Computed values

1. cubic zinc selenide: r2SCAN meta-GGA conduction-band effective mass 0.13 m0 [measured: electron mass = 0.14 m_e (zincblende)]
2. NaCuHfSeS2 (Cmcm): r2SCAN meta-GGA conduction-band effective mass 0.69 m0
3. Cu1 Na2 Sb1 (Cmcm, No. 63): r²SCAN+rVV10 conduction-band effective mass 0.35 m0
4. AgCuI2 (P-4m2): r²SCAN+D4 conduction-band effective mass 0.21 m0
5. antimony trioxide (Pccn, No. 56): r2SCAN meta-GGA conduction-band effective mass 0.58 m0
6. Au3 Cs1 Te2 (P$\bar{3}$m1, No. 164): r²SCAN+rVV10 conduction-band effective mass 0.28 m0
7. B1 P1 Se4 (I222, No. 23): r2SCAN meta-GGA conduction-band effective mass 0.77 m0
8. anti-K2NiF4-type Ba$_4$As$_2$O: r2SCAN meta-GGA conduction-band effective mass 0.31 m0